Simulation summary

We ran r2SCAN+rVV10 on the reaction AcOH → OAc* + H* (by O-H scission, opening one of the surface's Si-N bonds; AcOH = acetic acid) on β-Si₃N₄(0001) with surface group densities of 6.0 nm⁻² (OH) and 6.0 nm⁻² (NH) (1.50 nm² surface unit cell) (remark: not checked against measurements; the slab has a lower form) and found that its reaction energy (from the separated reactants to the adsorbed products) is 0.67 eV. When F_i in a-In-Zn-O (In:Zn = 2:1) (fluoride site in the -1 state, F–cation distances 1.98 Å (Zn), 1.98 Å (Zn), 2.46 Å (In), EF at the CB edge, w.r.t. ½F₂) is calculated with DD-PBE0 (remark: a learned potential made the glass; not checked against measurements; one site in one model), the formation energy (charge -1) is -2.94 eV. When the Bᵢ defect in wurtzite indium mononitride (P6₃mc, hexagonal) (μ_B − μ_B(elemental) = -2.55 eV) is calculated with r2SCAN with HSE06 band edges (remark: an unsure finite-size correction; a lower state may be missing; not checked against measurements), the formation energy with Fermi level at valence band top (charge +3) is 0.02 eV and the formation energy with Fermi level in mid gap is 1.03 eV. We ran HSE06 on r2SCAN geometries on an O atom (bonded to 1 In, 1 Ga and 2 Zn at 1.83 to 2.22 Å) in amorphous multicomponent oxide with In, Ga and Zn cations in a mole ratio of 1:1:2 (undefected host, quenched structure no. 5) (remark: such values missed their lab check; a learned potential made the glass) and found that its quadrupole coupling C_Q of ¹⁷O is -3.14 MHz. When the reaction Si2H6(g) → SiH3* + SiH3* (dissociative adsorption) at the two atoms of one dimer (bare Ge and bare Ge) on otherwise Cl-terminated Ge(001)-(2×1) (surface cell area 2.56 nm²) is calculated with r2SCAN+rVV10, the zero-point correction to the adsorption energy before reaction is 0.05 eV and the zero-point correction to the reaction energy (from the separated reactants to the product) is 0.07 eV. When a Ga atom (bonded to 4 O at 1.81 to 1.91 Å) in amorphous InGaZnO4 of low density (5.24 g/cm³) (defect-free, quenched sample 5) is calculated with r2SCAN with semicore states (remark: such values missed their lab check; a learned potential made the glass), the quadrupole coupling C_Q of ⁷¹Ga is 19.8 MHz. When the V_N defect in wurtzite aluminium nitride (total spin moment of 1 μB in the 0 charge state and 0 μB in the -1 charge state) is calculated with HSE (remark: the spin is unsure; such values missed their lab check), the emission width at 0 K (hole capture at charge -1) is 0.55 eV. When gaseous WCl5(OMe2) (name: pentachloro(dimethyl ether)tungsten) is calculated with ωB97M-V//ωB97X-D3(BJ) (remark: not checked against measurements; far from the other functionals), the vertical ionization energy is 8.47 eV, the adiabatic ionization energy is 8.27 eV, the adiabatic electron affinity is 3.38 eV and the anion vertical detachment energy is 3.59 eV. When the gas-phase dissociative ionization e⁻ + GeH2Et → GeHEt + H⁺ + 2 e⁻ is calculated with CCSD(T)//ωB97X-D3(BJ) (remark: not checked against measurements), the thermochemical threshold energy at 0 K is 15.99 eV. When gaseous SbBr3 is calculated with PBE0-D3(BJ), the dipole moment is 2.07 D, the HOMO energy is -8.09 eV, the computed HOMO-LUMO gap is 5.92 eV, the zero-point energy is 6.1 kJ/mol, the standard entropy at 298 K is 368 J/(mol K) and the harmonic wavenumber of the strongest infrared band is 251 cm-1. We ran r²SCAN on an O atom (bonded to 3 In; to 4 In without the defect; 3.17 Å from the defect) at an O vacancy (charge 0; the missing O was bonded to 3 In; nearest metals In at 1.8 Å, In at 2.3 Å, In at 2.3 Å, In at 3.1 Å and In at 3.6 Å) in amorphous multicomponent oxide with In, Ga and Zn cations in a mole ratio of 10:1:1 (remark: not checked against measurements; a learned potential made the glass; it may ionize in a larger cell; with the core hole its sign may differ) and found that its initial-state O 1s binding-energy shift (relative to its element's mean in the defect-free film) is -0.34 eV and its initial-state O 1s binding-energy shift (relative to the same atom without the defect) is -0.08 eV. We ran r2SCAN+rVV10 on a surface Si atom (bonded to 2 H and 2 Si; 0.1 Å above the adsorbate-free surface's top heavy atom) beside reacted SF6 (split into F4S (with no bond to the surface) and 2 × F (on Si)) on H-covered Si(100)-p(2×1) with all dimers doubly occupied (one H per dimer Si) (surface coverage 0.85 nm⁻²) (remark: other products may be lower) and found that its shortest bond length Si-H is 1.48 Å, its longest bond length Si-H is 1.49 Å and its bond length Si-Si is 2.35 Å. When TiCl4 adsorbed on a full inhibitor layer of bis(dimethylamino)dimethylsilane (bound by SiMe2(NMe2)2 → SiC4H12N* + C2H6N*; 1.1 per nm²), less one molecule per cell, on bare TiN(100) (1.78 nm² cell, gas at 10 Pa) is calculated with transition-state theory on optB88-vdW//r2SCAN+rVV10 (remark: not checked against measurements; its electronic state is in doubt; with estimated vibrations), the log10 of the equilibrium fractional coverage by the intact molecule, ignoring reactions (250 °C) is 0.0. When adsorption system of C₂H₂ on hydroxylated HfO₂(-111) (monoclinic phase), 2.3 terminal and 2.3 bridging OH nm^-2 (molecular adsorption, coverage 0.76 nm⁻²) is calculated with ωB97M-V//r2SCAN+rVV10 (remark: not checked against measurements; a bond of the surface opens), the adsorption energy (negative if bound) is -0.63 eV. We ran ωB97M-V/C-PCM//B3LYP-D4 with no outer waters on the aqueous equilibrium [In(H2O)6]³⁺ + Br⁻ ⇌ [InBr(H2O)5]²⁺ + H2O (remark: the same calculation in ωB97M-V/SMD missed its lab check) and found that its log10 of the binding constant at 25 °C is 13.2. When an N atom (bonded to 4 Ga at 1.94 to 1.96 Å; 6.2 Å into the GaN from the interface at the N face (000-1) of GaN) in a stack of Al₂O₃-covered GaN(0001) is calculated with PBEsol ΔSCF on HSE06 geometries (remark: atoms' shifts narrowly missed their lab check; one small model of the interface; the glass has partly ordered), the core-level N 1s binding-energy shift (relative to the mean line inside the GaN) is 0.00 eV, the initial-state part of the N 1s shift (relative to the mean line inside the GaN) is 0.00 eV and the final-state (screening) part of the N 1s shift (relative to the mean line inside the GaN) is 0.00 eV. When the reaction RuCp2* → Ru(Cp)* + (Cp)* on Ru(0001) is calculated with harmonic transition-state theory on rev-vdW-DF2 (remark: this method missed its lab check on barriers; the saddle is mainly another motion than the bond's breaking), the log10 of the forward rate constant in s⁻¹ (200 °C) is 0.9, the log10 of the forward rate constant in s⁻¹ (300 °C) is 2.9, the log10 of the forward rate constant in s⁻¹ (400 °C) is 4.4, the log10 of the backward rate constant in s⁻¹ (300 °C, per site at unit coverages) is -18.1 and the log10 of the reaction probability per collision from the gas (300 °C) is -3.1. When a surface Ta atom (bonded to 5 N, and to P of the adsorbate; 0.6 Å below the adsorbate-free surface's top heavy atom) beside intact adsorbed PH3 on TaN(100) (cubic, clean, distorted) (surface coverage 0.65 nm⁻²) is calculated with PBEsol ΔSCF on r2SCAN+rVV10 geometries (remark: its lab check passed, but had no case like this; the thin slab distorts; the surface is metastable, as it has a lower form; the slab is probably too thin, so it may be 0.4 eV off), the core-level Ta 4f7/2 binding-energy shift (relative to the substrate's own line) is -0.25 eV. When the reaction NbH3Cp2(g) + 2 SiCl4(g) + 23/6 H2(g) → NbSi2(s) + CpH(g) + 5/3 CH3CCH(g) + 8 HCl(g) is calculated with rev-vdW-DF2 (remark: this method missed its lab check, putting depositions too far uphill), the electronic reaction energy is 7.54 eV, the reaction free energy with each gas at 1 bar (200 °C) is 4.37 eV, the reaction free energy with each gas at 1 bar (300 °C) is 3.69 eV and the reaction free energy with each gas at 1 bar (400 °C) is 3.03 eV. When polar orthorhombic (Pca21) ZrO2 with Ta on 3.12% of the cation sites and N on 1.56% of the anion sites (stress-free, one quasi-random Zr31TaO63N cell, uniform polarization reversal with oxygen crossing the cation planes, through Pbcm) is calculated with GGA-PBEsol (remark: the same calculation in r2SCAN+rVV10 missed its lab check; real films switch at far lower fields), the intrinsic coercive field from the path's steepest slope (forward) is 14.7 MV/cm and the intrinsic coercive field from the path's steepest slope (backward) is 14.6 MV/cm. We ran PBEsol on HSE06+D3(BJ) geometries on the model's 26 Mo atoms bonded to six S in the monolayer MoS2 in a stack of h-BN on monolayer MoS2 (remark: atoms' shifts narrowly missed their lab check; one small model of the interface) and found that its mean initial-state Mo 3d binding-energy shift (relative to the mean line inside the monolayer MoS2) is 0.00 eV, its lowest initial-state Mo 3d binding-energy shift (relative to the mean line inside the monolayer MoS2) is -0.01 eV and its highest initial-state Mo 3d binding-energy shift (relative to the mean line inside the monolayer MoS2) is 0.01 eV. When the surface reaction AlH(CH₃)₂Cl_ads → AlH(CH₃)Cl_ads + CH₃_ads on RuAl(100), Al termination is calculated with optB88-vdW//rev-vdW-DF2 (remark: the same calculation in rev-vdW-DF2 missed its lab check; a lower path, on which other bonds change too, may exist), the activation barrier from the adsorbed reactant is 1.29 eV. We ran r2SCAN+rVV10 on single Au atom on S-deficient freestanding monolayer 1T-HfS₂, one S atom removed from the top surface (at the top of the penetration barrier) and found that its height above the sheet's mid-plane is -2.44 Å, its Bader charge of Au is 0.09 e, its shortest Au-S distance is 2.30 Å, its shortest Au-Hf distance is 2.72 Å and its deformation energy of the sheet is 1.19 eV. We ran r2SCAN+rVV10 on Te-doped antipolar orthorhombic Pbca HfO₂ with 6.25% of the cation sites occupied by Te (σ = 0, single SQS configuration, Hf₃₀Te₂O₆₄) (remark: not checked against measurements) and found that its computed band gap (counting any defect levels) is 3.73 eV. When the Oᵢ defect in 4H-carborundum (P6₃mc, hexagonal) (4H polytype, charge -1, spin 1/2, about Cs symmetry, nucleus: Si with 1 O at 1.63 Å and 3 C at 1.86 to 1.88 Å, with the most spin) is calculated with r2SCAN on HSE06 geometries (remark: this charge is never the stable one; probably depends on the cell's size; the isotropic part lacks core polarization), the isotropic ²⁹Si hyperfine coupling a is -114 MHz and the axial ²⁹Si hyperfine coupling b (A∥ = a + 2b) is -19.9 MHz. When the gas-phase dissociative ionization e⁻ + Al(SiCl3)Cl2 → AlCl2⁺ + SiCl3 + 2 e⁻ is calculated with B2GP-PLYP-D3(BJ)//ωB97X-D3(BJ) (remark: not checked against measurements), the thermochemical threshold energy at 0 K is 10.80 eV. When CH₃CH₂CH₃ adsorbed on the Ir(111) surface is calculated with optB88-vdW//rev-vdW-DF2 (remark: the same calculation in rev-vdW-DF2 missed its lab check on binding energies), the harmonic free energy of adsorption at 10 Pa (200 °C) is 0.59 eV, the harmonic free energy of adsorption at 10 Pa (300 °C) is 0.81 eV and the harmonic free energy of adsorption at 10 Pa (400 °C) is 1.03 eV. When gaseous IrCl3 (name: iridium trichloride) is calculated with r2SCAN-D4//ωB97X-D3(BJ) (remark: not checked against measurements), the vertical ionization energy is 9.42 eV and the vertical electron affinity is 2.91 eV. We ran ωB97M-V//r2SCAN+rVV10 on the reaction In(HCOO)* + F* + HCOOH(g) → In(HCOO)2* + HF(g) at a top In atom (originally bonded to 3 O and 3 F) on fluorinated bixbyite In2O3(111), with 3.4 F per nm² (1.78 nm² cell) (remark: not checked against measurements; a state may be metastable) and found that its reaction energy of the ligand's uptake is -0.06 eV. When a free pair of neutral potassium and chromium atoms (lowest potential curve found, separated-atom asymptote set to zero) is calculated with scalar-relativistic MP2 (remark: not checked against measurements), the interaction energy (1.1 Å apart) is 49.98 eV, the interaction energy (1.2 Å apart) is 33.52 eV, the interaction energy (1.3 Å apart) is 23.12 eV, the interaction energy (1.4 Å apart) is 16.13 eV, the interaction energy (1.5 Å apart) is 11.26 eV and the interaction energy (1.6 Å apart) is 7.984 eV. We ran r2SCAN on r2SCAN+rVV10 geometries on the reaction Ti-O + H2O → Ti-OH + H-O of one molecule with one Ti-O bond in amorphous TiO2 (at one 1.92 Å bond picked as typical, with the attacked Ti bonded to 6 O, and the leaving O to 3 Ti at angles of 97° and 155° to the bond) (remark: barely checked against measurements; a learned potential made the glass; other bonds change too; probably about 0.2 eV too low, to judge by coupled cluster on molecules; the search is unsure in glasses with a metal; the attacked bond doesn't fully break; a higher saddle may lie on the way) and found that its transition-state energy (relative to the free gas and the empty glass) is 1.22 eV and its activation barrier (from the molecule's lowest state beside the bond) is 0.59 eV. We ran ωB97X-D3(BJ) on gaseous AlH(SMe)⁺ (singlet, cation of: hydrido(methanethiolato)aluminium) and found that its Hirshfeld charge on the Al atom is 0.90 e, its Hirshfeld charge on the lone H on the central Al is -0.04 e and its Hirshfeld charge on the methanethiolato ligand is 0.15 e.